Calculated properties

DD-RSH-CAM predicts that Pdᵢ in alpha-CaF₂ (remark: a lower state may be missing; a further charge may be stable; the carriers may be the host's own; a charge may not be stable; this method missed its lab check) has a highest stable charge q of 4 e.

r²SCAN+rVV10 gives Cl-substituted m-WO₃(001), initially bare, with 3.7 O per nm² removed and 2 Cl added for each (1.08 nm² supercell) a Bader charge state (average net charge) of newly added Cl attached to 1 W of -0.46 e and a d(Cl-W), mean for added Cl bonded to 1 W of 2.306 Å.

RPBE//rev-vdW-DF2 predicts that the reaction SiHCl3* → SiCl3* + H* on Si-terminated PtSi(011) (axes b < a < c) precovered with 17.7 Pt per nm² (1.58 nm² cell) (remark: the saddle is mainly another motion than the bond's breaking) has an ETS − E(gas-phase reactant) of 0.34 eV.

ωB97M(2) with measured sublimation enthalpies and rev-vdW-DF2's formation energy of the solid predicts that the reaction Ni(Me-amd)2(g) + 3 Al(CH3)3(g) → NiAl(s) + 2 Al(Me-amd)(CH3)2(g) + 5 CH3(g) (Me-amd: N,N'-dimethylacetamidinate) (remark: the same calculation in ωB97M-V missed its lab check) has a heat of reaction at 298 K (ΔH) of 4.09 eV.

hybrid DFT (HSE06) gives Cu on B's site in BN (F-43m) (net spin 3 μB at charge +1 and 2 μB at charge 0) a (+/0) CTL above the VBM of 0.70 eV and a (+/0) CTL below the CBM of 5.09 eV.

r²SCAN ΔSCF on r²SCAN+rVV10 geometries gives an O atom (in O3Ru; bonded to Ru) of reacted RuO4 (split into O2Ru (on Ge and Si), O (on Ge and Si) and O (on Si)) on Cl-terminated Si₀.₅Ge₀.₅(100)-(2×1) (one Cl per dimer atom) (adsorbed at a surface density of 0.82 × 10¹⁴ per cm²) (remark: not checked against measurements; one random arrangement of the alloy; other products may be lower; less sure, as electrons probably drifted into a level that the hole pulls down) an O 1s core-electron binding energy shift (ΔCEBE) relative to O bound to Ru in an isolated RuO₄ molecule of -3.20 eV and an O 1s BE shift due to final-state effects, referenced to O bound to Ru in RuO₄ vapor of -2.80 eV.

r²SCAN+rVV10 gives the etch step (*N)3Si(OH) + H2O(g) → (*N)2Si(OH)2 + *NH (H2O breaking the Si-N back bond) on amorphous Si₃N₄ substrate covered with NH₂ at 4.3 per nm² and NH at 4.3 per nm² (Si site with initial bond lengths Si-O 1.65 Å and Si-N 1.74, 1.75, 1.77 Å, breaking the 1.77 Å bond, 1.16 nm² cell) (remark: its edge-sharing tetrahedra may be unusually reactive; one patch of a glass that a learned potential made; one site of one small amorphous model; the surface is metastable, as it has a lower form) a ΔZPE_rxn (separated reactants → product) of 0.15 eV.

optB86b-vdW on r²SCAN geometries predicts that Nb(Si) in Pd₂Si (P6̄2m) (most stable of the symmetry-inequivalent sites) (remark: not checked against measurements) has a heat of solution of niobium (references: bulk Nb and bulk Si) of 1.98 eV.

r²SCAN with half a core hole predicts that an O atom (neighbours In at 2.07 Å (which has 5 O), In at 2.10 Å (6 O), In at 2.20 Å (6 O)) in amorphous In-Zn oxide (In:Zn = 5:1) (defect-free, quenched sample 2, rearranged to a lower form, 1 eV broadening, energy scale calibrated to ZnO's measured peak) (remark: such values missed their lab check; a learned potential made the glass) has an O K-edge onset energy (σ = 0.25 Mb) of 530.91 eV, a center of mass of the O K-edge XAS spectrum between 528 and 548 eV of 538.29 eV, an O K-edge NEXAFS peak position (1st of 4) of 533.2 eV, an O K-edge photoabsorption peak location (no. 2 of 4) of 535.4 eV, an O K-edge absorption peak energy (3rd of 4 peaks) of 537.6 eV and an E_peak (O K-edge XAS, peak 4 of 4) of 546.9 eV.

collision-limit rate theory on r²SCAN-D4//ωB97X-D3(BJ) gives the exchange reaction ZrH₃Cl(g) + BH₃(g) → ZrH₄(g) + BH₂Cl(g) (remark: not checked against measurements; no saddle was found, and the real rate may be far lower; the pair may be trapped as a complex) an upper bound on log10 k_HPL at 100 °C (k in cm³/molecule/s) of -27.3, an upper bound on log10 k_HPL at 200 °C (k in cm³/molecule/s) of -23.5, an upper bound on log10 k_HPL at 300 °C (k in cm³/molecule/s) of -21.0 and an upper bound on log10 k_HPL at 400 °C (k in cm³/molecule/s) of -19.3.

HSE06+rVV10 on r²SCAN+rVV10 geometries gives one tin atom on an unsupported 1T-HfSe₂ monolayer with two selenium vacancies, one on each side, at the closest possible distance (landing site, 46 atoms in the sheet supercell) (remark: the spin state depends on the k-mesh) a HOMO energy referenced to vacuum at the atom-bearing face of -4.99 eV and a LUMO energy referenced to vacuum at the atom-bearing face of -4.70 eV.

PBEsol on HSE06 geometries gives a nearest-neighbor Nᵢ–Fe(Ga) pair in hexagonal GaN (charge -1, spin 3/2, about Cs symmetry, nucleus: Ga with 4 N at 1.91 to 1.98 Å, 3.24 Å from the atom with the most spin, mean of 2 alike) (remark: the isotropic part lacks core polarization) an isotropic hyperfine parameter a(⁶⁹Ga) of 8.88 MHz and an axial hyperfine coupling constant b of ⁶⁹Ga (with A∥ = a + 2b) of 0.89 MHz.

hybrid DFT (HSE06) gives an N vacancy with added OH near the interface of Si3N4 on the polar faces of GaN (1.4 Å into the GaN from interface 1, the Ga face, (0001), of GaN against Si3N4) (remark: one site in one model; a lower state of another sort isn't counted; the passivant doesn't stay bonded at the defect; not checked against measurements) a binding energy (positive if bound) relative to a free OH radical, Fermi level at the CBM of GaN of 5.25 eV.

harmonic transition-state theory on optB88-vdW//rev-vdW-DF2 predicts that the reaction Ru(C6H6)* → Ru(cyclo[CCHCHCHCHCH])* + H* on Al/Ru-terminated RuAl(110) (remark: the same calculation in rev-vdW-DF2 missed its lab check on barriers) has a log₁₀ of the forward rate constant kf (s⁻¹) at 200 °C of 3.7, a log₁₀ of the forward rate constant kf (s⁻¹) at 300 °C of 5.2 and a log₁₀ of the forward rate constant kf (s⁻¹) at 400 °C of 6.3.

rev-vdW-DF2 gives Al(N(CH3)2)2Cp adsorbed on Al-terminated D023-ZrAl3(110) a maximum C-C bond length within the adsorbate of 1.45 Å.

hybrid DFT (HSE06) gives Zn(Al) in wurtzite AlN (P6₃mc) (charge +1, spin 1, about Cs symmetry, nucleus: N with 3 Al at 1.91 Å and 1 Zn at 2.15 Å, with the most spin, mean of 2 alike) a ¹⁴N Fermi contact hyperfine constant of 7.37 MHz, a ¹⁴N dipolar HFCC A_dip (A∥ = A_iso + 2A_dip) of 13.3 MHz, an e²Qq/h (¹⁴N) of 5.14 MHz, an EFG asymmetry parameter η of 0.05, a Voronoi spin population of the atom of 0.569 electrons and a s-projected spin magnetization within the atom's PAW sphere of 0.013 electrons.

r²SCAN on r²SCAN+rVV10 geometries predicts that a C atom (bonded to 3 H and C) of intact adsorbed BuPO3H2 on hydroxylated anatase TiO₂(001) at a terminal OH coverage of 4.7 nm⁻² (adsorbed at a surface density of 0.78 × 10¹⁴ per cm²) (remark: the real surface's full reconstruction is left out) has a ground-state q_Bader(C) of 0.11 e, a final-state Bader charge of C, including the core-hole charge of -1.09 e and a Bader electrons gained by the adsorbate upon core-hole creation (overestimates the charge transfer) of 0.07.

RPBE on r²SCAN geometries predicts that the recoil ejection of Br from the surface of reconstructed, initially unterminated m-HfO₂(001) with 2 Br substituting for each O (0.9 per nm²) (1.06 nm² slab at 0 K, outermost Br launched along the outward normal, 1 bond to substrate Hf) (remark: not checked against measurements) has an E_removal (neutral Br to infinite separation, unrelaxed) of 4.52 eV.

binary-encounter-Bethe (BEB) theory on Hartree-Fock orbitals with an ωB97M-V threshold gives gaseous GaMe3(OH2) (name: aquatrimethylgallium) (remark: this method missed its lab check) a maximum total ionisation cross section by electron impact of 14.6 Å².

ωB97M-V/SMD//B3LYP-D4 with no outer waters predicts that the reaction [Pt(C₃H₄N₂)(H₂O)₃]²⁺ + C₃H₄N₂ ⇌ [Pt(C₃H₄N₂)₂(H₂O)₂]²⁺ + H₂O in aqueous solution (ligand, in any protonation state: pyrazole) (remark: this method missed its lab check; the method's mean absolute error on like measurements is 9.3 log units) has a log10 K_assoc at T = 25 °C of 12.5 and a standard Gibbs energy of reaction (ΔrG°) at 25 °C of -71.3 kJ mol⁻¹.

LAK ΔSCF on r²SCAN geometries gives an O atom (neighbours Ga at 1.88 Å (which has 3 O), Ga at 1.92 Å (5 O), Ga at 1.93 Å (5 O); 2.91 Å from the defect) at an O vacancy with one H 2.8 Å away (charge -1; as H on metal; the missing O was bonded to 3 Ga; the metals nearest to the vacant site are Ga at 1.5 Å, Ga at 1.7 Å, Ga at 2.2 Å, Ga at 3.2 Å and Ga at 3.3 Å) in amorphous oxide of In and Ga in the atomic ratio 1:5 (remark: not checked against measurements; a learned potential made the glass; metals trap two of the electrons, and in HSE06 such forms are almost never as stable as charge +1; without the cell's charged background, about 0.2 eV higher per unit of positive charge) a core-electron binding energy shift ΔCEBE of O 1s from the O mean in the defect-free film of -0.68 eV.

r²SCAN with semicore states gives the 48 In atoms in amorphous oxide of In and Zn in the atomic ratio 2:1 (quenched sample no. 6, free of defects) (remark: such values missed their lab check, which had only other elements; a learned potential made the glass) an average absolute nuclear quadrupole coupling constant C_Q of ¹¹⁵In across all sites of 200 MHz, a mean abs(C_Q) of ¹¹⁵In (18 sites, In–O CN = 5) of 188 MHz and a mean abs(C_Q) of ¹¹⁵In (28 sites, In–O CN = 6) of 208 MHz.

LAK on r²SCAN geometries predicts that a Ga atom (bonded to 4 O; 2.50 Å from the defect) at interstitial H (charge +1; as a hydroxyl; nearest metals Ga at 2.3 Å, Ga at 2.3 Å, Ga at 2.5 Å, Ga at 3.3 Å and Ga at 3.3 Å) in amorphous Ga-Zn oxide (Ga:Zn = 5:1) (remark: such values missed their lab check; a learned potential made the glass) has a ⁷¹Ga quadrupole coupling constant (C_Q) of 16.8 MHz.

r²SCAN+rVV10//rev-vdW-DF2 predicts that Al(N(CH3)2)2(iPr-amd) adsorbed on Al-terminated Ni2Al3(10-11) (iPr-amd: N,N'-diisopropylacetamidinate) (remark: the same calculation in rev-vdW-DF2 missed its lab check on binding energies) has a G_ads (harmonic), 10 Pa, 200 °C of -0.87 eV, a G_ads (harmonic), 10 Pa, 300 °C of -0.49 eV and a G_ads (harmonic), 10 Pa, 400 °C of -0.12 eV.

HISS + one-dimensional multiphonon theory with HSE06 coupling predicts that a nearest-neighbor V(Ga)–N(O) pair in beta-Ga₂O₃ (mean bond lengths 1.84 Å to the 4 O neighbours of the Ga site and 1.87 Å to the 3 Ga neighbours of the O site, net magnetization 1 μB at charge -1 and 0 μB at charge -2, metastable configuration of charge -1) (remark: one charge is never the lowest (negative U); such values missed their lab check badly, and real capture can be far faster) has an electron trapping cross-section at 300 K, direct multiphonon mechanism, trap charge -1 before capture of 1.4e-17 cm².

DFT (r2SCAN) gives a free-standing 0.76 nm thick (10-10) film of Ti (P63/mmc) (6 atomic layers, both faces Ti-terminated and cut 0.85 Å above the next layer, 300 K, current along [1-210]) (remark: not checked against measurements; a lower magnetic state may have been missed; the relaxation wasn't fully converged; magnetic here, unlike the bulk, perhaps spuriously; functionals differ widely on its moments) a ballistic Landauer conductance per unit width at μ − EF = -0.2 eV of 6.47 G₀/nm, a ballistic Landauer conductance per unit width at μ − EF = -0.1 eV of 5.57 G₀/nm, a ballistic Landauer conductance per unit width at μ − EF = +0.1 eV of 5.34 G₀/nm and a ballistic Landauer conductance per unit width at μ − EF = +0.2 eV of 7.08 G₀/nm.

harmonic transition-state theory on RPBE//rev-vdW-DF2 gives the reaction Ru(CH2CHCHCH2)(PhEt)* + O* → Ru(CH2CHCHCH2)* + cyclo[C(CH2CH3)(O)CHCHCHCHCH]* on Ru(0001) precovered with 7.5 O per nm² (1.59 nm² cell, PhEt: ethylbenzene) (remark: an adsorbate's ring lies on the surface, and has nearly left its metal; an adsorbed state may be short-lived; the barrier may be far too high, as the path may not begin at the reactant's lowest pose; the barrier may be too low, as DFT didn't follow the whole path; DFT didn't follow the whole path; may be too fast, as any rise to the separated fragments isn't counted) a log₁₀(k1/s⁻¹), forward step, per site with θ = 1 for each adsorbed reactant, T = 200 °C of -5.9, a log₁₀(k1/s⁻¹), forward step, per site with θ = 1 for each adsorbed reactant, T = 300 °C of -2.6 and a log₁₀(k1/s⁻¹), forward step, per site with θ = 1 for each adsorbed reactant, T = 400 °C of -0.3.

hybrid DFT (HSE06) gives Ni on Si's site in Si2N2O (Cmc21) (net spin 3 μB at charge -1 and 2 μB at charge -2) (remark: such barriers missed their lab check, and real ones can be far lower) a Marcus barrier for conduction-band electron capture by the -1 charge state of 1.59 eV, a classical hole trapping barrier from configuration-coordinate potential energy curves, defect charge -2 before capture of 2.01 eV and a Marcus barrier for hole capture in charge state -2 of 1.78 eV.

G0W0@ωB97X-D3(BJ)//ωB97X-D3(BJ) gives gaseous Mo(iPr)F5 (name: pentafluoro(isopropyl)molybdenum) (remark: not checked against measurements) an EB of occupied level 19 (numbered from the HOMO, degenerate levels grouped) of 25.9 eV, an EB of occupied level 20 (numbered from the HOMO, degenerate levels grouped) of 35.9 eV and an EB of occupied level 21 (numbered from the HOMO, degenerate levels grouped) of 36.6 eV.

HISS gives an O vacancy with added 2 H near the interface of SiO2 on Si0.5Ge0.5(001) strained to Si (distance from interface 1 into the Si₀.₅Ge₀.₅: 0.3 Å) (remark: one site in one model; not checked against measurements) an energy change upon passivation, with atoms supplied by or released as H₂ molecules and the Fermi energy at the center of the Si₀.₅Ge₀.₅ bandgap (negative when exothermic) of -0.66 eV.

r²SCAN+rVV10 predicts that wurtzite GaN with Ca on 4.17% of the cation sites and Ge on 4.17% of the cation sites (stress-free, one quasi-random Ga44Ca2Ge2N48 cell, uniform polarization reversal through the layered hexagonal structure) (remark: not checked against measurements) has a ferroelectric switching energy barrier of 463.2 meV per formula unit, an energy of the switched state relative to the initial state, with the dopant sites unchanged of 1.7 meV per formula unit and a ½ΔP on switching, c-axis component of 132.2 μC/cm².

DFT-PBEsol gives the band of the Hf-O stretch of OH bonded to Hf (one mode per cell) at the reacting site before the step Hf-O-H* + Hf(NMe2)4 → Hf-O-Hf(NMe2)3* + HNMe2 (earlier: HfCl4 binds at O-H and loses Cl as HCl, then H2O replaces the grafted group's Cl with OH, releasing HCl (three times)) on OH-terminated α-cristobalite SiO₂(101) with 4.9 single Si-OH groups per nm² (1.6 nm² surface cell) (remark: not checked against measurements; less sure, as it couples to atoms that were held) a per-cell infrared absorption intensity for light polarized normal to the surface of 71 km/mol.